crystal & space group & case & method & remark & result \\
\hline
amorphous In-Ga-Zn oxide (In:Ga:Zn = 2:1:2) & - & O atom (bonded to 2 In and 2 Zn at 1.95 to 2.20 Å), defect-free, quenched sample 5 & r2SCAN with semicore states & such values missed their lab check; a learned potential made the glass & ¹⁷O quadrupole coupling C_Q (eQV_zz/h) 2.44 MHz \\
Ru(cymene)(chd) adsorbed on Ru(0001) precovered with 7.5 O per nm² & - & 1.59 nm² cell, chd: 1,3-cyclohexadiene, cymene: p-cymene & rev-vdW-DF2 & includes a transfer of charge that depends on the cell, and is probably overstated & net QTAIM charge on the adsorbate 0.57 e; work function change upon adsorption, ΔΦ -1.76 eV; top harmonic vibrational frequency of the adsorbed species 3106 cm-1 \\
reaction MoCp(CO)2(NO)* → Mo(cyclo[CCHCHCHCH])(CO)2(NO)* + H* on Mo(110) precovered with 11.4 O per nm² & - & 1.75 nm² cell & optB88-vdW//rev-vdW-DF2 & the same calculation in rev-vdW-DF2 missed its lab check on clean surfaces' barriers; the layer has a lower arrangement that the search missed; the layer rearranges into a higher form than its reference, and a lower one may exist & apparent activation barrier, referenced to the gas-phase reactant -1.60 eV; transition-state destabilization relative to the clean surface, both energies referenced to the gas (positive = less stable) 2.32 eV \\
H⁺ release from aqueous [Sc(C$_6$H$_6$O$_7$)(H$_2$O)$_4$]⁺ to form dissolved [Sc(C$_6$H$_5$O$_7$)(H$_2$O)$_4$] & - & ligand, in any protonation state: citrate & PBE0-D3(BJ)/SMD//B3LYP-D4 with no outer waters and a literature proton hydration energy & the same calculation in ωB97M-V/SMD missed its lab check; the method's mean absolute error on like measurements is 4.1 log units & acid dissociation constant (pKa) at 25 °C 1.9 \\
amorphous Ru30Si45N25 & - & melt-quenched & GGA-PBEsol & a learned potential made the glass & typical distance from N to the nearest atom of the same element 2.68 Å; representative nearest-Ru distance for N atoms 2.40 Å; representative nearest-Si distance for N atoms 1.74 Å; typical distance from Ru to the nearest atom of the same element 2.76 Å; representative nearest-Si distance for Ru atoms 2.33 Å; typical distance from Si to the nearest atom of the same element 2.58 Å \\
gaseous Ti(SiH3)(NMe2)3 & - & name: tris(dimethylamido)(silyl)titanium & ωB97X-D3(BJ) & - & Ti partial atomic charge (Hirshfeld) 0.40 e; net Hirshfeld charge of the SiH3 fragment -0.23 e; q$_{Hirshfeld}$ per NMe2 ligand -0.06 e \\
molybdenum disulfide (MoS$_2$) & - & primary knock-on sulfur atom, 2H polytype, bonded to 3 Mo, 150-atom cell at 0 K, at r2SCAN+rVV10's lattice, kicked about 3° off the line of one of its bonds, away from that neighbour, 98° from pointing at a bonded neighbour, 133° from the c axis, on a line that passes 0.2 Å from the S atom 4.8 Å ahead, one trajectory after a recoil of 9.09 eV & r2SCAN molecular dynamics & - & potential energy increase ΔU with respect to the ideal lattice after 38.71 fs 6.91 eV; potential energy increase ΔU with respect to the ideal lattice after 58.43 fs 8.11 eV; potential energy increase ΔU with respect to the ideal lattice after 90.28 fs 8.14 eV; potential energy increase ΔU with respect to the ideal lattice after 132.75 fs 7.23 eV; potential energy increase ΔU with respect to the ideal lattice after 196.45 fs 7.31 eV; potential energy increase ΔU with respect to the ideal lattice after 297.31 fs 7.47 eV \\
a-SiO$_2$ with 2.1 OSiMe3/nm² and 2.1 OH/nm² & - & etch step (*O)3Si(OSi(CH3)3) + HF(g) → (*O)2SiF(OSi(CH3)3) + *OH (HF breaking the Si-O back bond), at the Si that starts bonded to O at 1.59, O at 1.61, O at 1.65 and O at 1.65 Å, whose 1.65 Å bond breaks, 1.45 nm² cell & r2SCAN+rVV10 & one patch of a glass that a learned potential made; one site of one small amorphous model & highest occupied orbital energy of the initial slab on the absolute vacuum scale -7.00 eV; pre-reaction lowest unoccupied energy level of the slab with respect to vacuum -1.40 eV; change in surface-normal dipole per cell at the TS vs. the pre-reaction surface (outward positive) -0.20 e Å \\
an O vacancy near the interface of amorphous Hf0.5Zr0.5O2 on amorphous SiO2 & - & 0.3 Å into the amorphous Hf0.5Zr0.5O2 from interface 1, total charge 0, reaction: the O vacancy + H2 → 2 H on its cations & r²SCAN & one path at one site in one model; the H2 is bound to the site; not checked against measurements & apparent reaction barrier measured from the isolated neutral site and gaseous H$_2$ 0.53 eV; final-state energy relative to the isolated neutral site and gas-phase H$_2$ -0.72 eV \\
β-gallium oxide & - & Fe–Hf defect pair (FeGa–HfGa), in its lowest form at each charge & HSE & the supercell may bias an open shell's anisotropy; not checked against measurements & (+1/0) charge transition level above the VBM at -1.5% hydrostatic volume change 3.234 eV; (+1/0) charge transition level above the VBM at +1.5% hydrostatic volume change 3.138 eV; ε(+1/0) − E$_{VBM}$ at -2% biaxial (001) strain 3.229 eV; ε(+1/0) − E$_{VBM}$ at +2% biaxial (001) strain 3.014 eV; ε(+1/0) − E$_{VBM}$ under [100] uniaxial stress at -1% strain 3.197 eV; ε(+1/0) − E$_{VBM}$ under [100] uniaxial stress at +1% strain 3.173 eV \\
Ru_6 cluster on the clean m-WO$_3$(001) surface & - & lowest form found, unreacted with the surface & r2SCAN+rVV10 & this method missed its lab check; an atom lies within the surface & dissociation energy for loss of one atom as an isolated adatom 1.41 eV \\
Si(100)-(2×1) with one NH$_2$ and one H on each dimer (NH$_2$ all on the same side of the row) and adsorbed RuO$_4$ & - & coverage 0.85 per nm², intact & r2SCAN+rVV10 & the gap nearly closes, so it's sensitive to the cell and method; at best metastable, as a reacted form is lower in r2SCAN+rVV10; a bond of the surface opens & shortest O(adsorbate)-Si(surface) bond length 1.72 Å; largest change in Ru-O bond length on adsorption 0.209 Å \\
amorphous multicomponent oxide with In, Ga and Zn cations in a mole ratio of 2:1:1 & - & In atom (bonded to 7 O; 3.49 Å from the defect) at an O vacancy with one H 2.2 Å away (charge -1; as H on metal; the missing O was bonded to 1 In and 2 Ga; the metals nearest to the vacant site are Ga at 1.0 Å, Ga at 1.8 Å, In at 2.7 Å, In at 3.0 Å and Zn at 3.4 Å) & LAK on r2SCAN geometries & such values missed their lab check, which had only other elements; a learned potential made the glass; metals trap two of the electrons, and in HSE06 such forms are almost never as stable as charge +1; the sign means little, as η is near 1 & C_Q(¹¹⁵In) -219 MHz \\
amorphous multicomponent oxide with In, Ga and Zn cations in a mole ratio of 3:2:1 & - & O atom (bonded to 3 In and 1 Ga; 3.52 Å from the defect) at an O vacancy (charge 0; the missing O was bonded to 3 In; nearest metals In at 1.9 Å, In at 1.9 Å, In at 2.5 Å, In at 3.0 Å and Ga at 3.4 Å) & LAK on r2SCAN geometries & such values missed their lab check; a learned potential made the glass & ¹⁷O quadrupole coupling C_Q (eQV_zz/h) -2.10 MHz \\
beta-silicon nitride & - & Hg replacing Si (HgSi), charge 0, spin 1, about Cs symmetry, nucleus: Si with 4 N at 1.71 to 1.74 Å, 4.19 Å from the atom with the most spin, mean of 2 alike & PBEsol on HSE06 geometries & the isotropic part lacks core polarization & ²⁹Si Fermi contact term 6.90 MHz; ²⁹Si anisotropic HFCC A$_{aniso}$ (A∥ = A$_{iso}$ + 2A_aniso) -0.29 MHz \\
RuAl & Pm-3m & in tension along [210], other stresses relaxed & RPBE & - & σ$_{true}$ at 15% tensile strain 24.1 GPa \\
amorphous In-Zn oxide (In:Zn = 2:1) & - & In atom (bonded to 5 O; to 4 O without the defect; 2.59 Å from the defect) at an O vacancy holding two H (charge +2; as one H on metal and a hydroxyl; the missing O was bonded to 2 In and 2 Zn; nearest metals Zn at 2.2 Å, In at 2.2 Å, Zn at 2.3 Å, In at 2.6 Å and In at 2.9 Å) & LAK on r2SCAN geometries & such values missed their lab check, which had only other elements; a learned potential made the glass; includes a lasting rearrangement of the glass & C_Q(¹¹⁵In) -281 MHz \\
aluminum nitride (AlN) & - & C replacing Al (CAl), net spin 1 μB at charge +2 and 0 μB at charge +1 & HSE & from an extrapolated curve; such values missed their lab check & Franck–Condon energy E$_{FC}$ in final charge state +2, from the ground-state geometry of initial charge state +1 2.50 eV \\
otherwise clean GaN(10$\bar{1}$0) surface & - & reaction NH3(g) + CH3* → NH2* + CH4(g) (exchange with a surface group; the molecule's H atom bonds to the surface group's C atom, and the rest of the molecule stays on the surface) at a surface B atom next to N, a neighbouring N bears H, 1.32 nm² cell & transition-state theory on ωB97M-V//r2SCAN+rVV10 & not checked against measurements & common logarithm of the barrier-crossing frequency per free site, in s⁻¹, from the gas at 1 Torr and 700 °C 0.5; common logarithm of the barrier-crossing frequency per free site, in s⁻¹, from the gas at 1 Torr and 900 °C 0.9; common logarithm of the barrier-crossing frequency per free site, in s⁻¹, from the gas at 1 Torr and 1100 °C 1.2; log10 k$_{ads}$→TS (k in s⁻¹) at 700 °C 3.6; log10 k$_{ads}$→TS (k in s⁻¹) at 900 °C 5.3; log10 k$_{ads}$→TS (k in s⁻¹) at 1100 °C 6.5 \\
WC & P-6m2 & Ar migration by the interstitial mechanism, at rest Ar takes a site of C and pushes that atom out, in the slowest direction, nearly isotropic & RPBE + harmonic transition-state theory on rescaled r2SCAN geometries and vibrations & not checked against measurements; the small cell strains the interstitial, raising its energy; the small cell strains the saddle, raising its energy; most of the impurity would be trapped at vacancies, so a measured diffusivity would be lower & log10 diffusivity (m²/s, T = 100 °C) -44.0; log10 diffusivity (m²/s, T = 400 °C) -27.4; log10 diffusivity (m²/s, T = 800 °C) -19.8; apparent activation energy of the diffusion coefficient at 400 °C 2.74 eV; base-10 logarithm of the Arrhenius prefactor for diffusion in m²/s at 400 °C -6.9 \\
gallium zinc oxide (amorphous, 1 Ga per 1 Zn) & - & Ga atom (with a share of the trapped electrons; neighbours O at 1.87, 1.92 and 2.12 Å; nearest metal Ga at 2.59 Å; 4.32 Å from the defect) at interstitial H (charge -1; as a hydroxyl; nearest metals Zn at 2.2 Å, Zn at 2.4 Å, Ga at 2.5 Å, Ga at 3.0 Å and Ga at 3.0 Å) & HSE06 ΔSCF on r2SCAN geometries & not checked against measurements; a learned potential made the glass; metals trap two of the electrons; includes a lasting rearrangement of the glass; without the cell's charged background, about 0.2 eV higher per unit of positive charge & ΔBE(Ga 2p) relative to the Ga mean in the defect-free film 0.05 eV \\
aqueous cleavage of the Si-O bond of the silicon oxynitride cluster model Si(NH$_2$)$_2$(OH)-OSiH$_3$ by F⁻ with NH$_4$⁺ & - & 3 further explicit waters, etchant at 1 mol/L, its parts already together, associative path & ωB97M-V/SMD//B3LYP-D4 & this method missed its lab check; the change with temperature is unreliable; probably overstates the barrier, as another protonated group would leave first & effective activation Gibbs energy at 80 °C (maximum rise above the lowest preceding minimum, reactants and off-path minima included) 72.6 kJ mol⁻¹; base-10 logarithm of the per-bond Eyring rate in s⁻¹ at 80 °C and a pre-associated etchant concentration of 1 mol L⁻¹ 2.1 \\
gas-phase protonolysis TS for In(CH$_3$O)(CH$_3$)$_2$ + CH$_3$OH → In(CH$_3$O)$_2$(CH$_3$) + CH$_4$ & - & singlet path & ωB97X-D3(BJ) & - & absolute frequency of the imaginary mode 1403 cm-1; total Hirshfeld charge of the reactant 1 fragment 0.10 e \\
argutite (germanium dioxide) & - & Cd replacing Ge (CdGe), charge 0, spin 1, about D2h symmetry, nucleus: O with 3 Ge at 1.88 to 1.89 Å, 4.36 Å from the atom with the most spin, mean of 2 alike & r2SCAN on HSE06 geometries & in a test radical the isotropic part was over 25% off the all-electron value & a$_{iso}$(¹⁷O) -6.18 MHz; anisotropic ¹⁷O hyperfine coupling constant b (A∥ = a + 2b) -3.81 MHz \\